DFT results

optB86b-vdW run on In2Ga5Sb7 (space group Cm) (remark: doubtful: it includes the strain energy of another functional's geometry) finished: formation energy = -0.09 eV/atom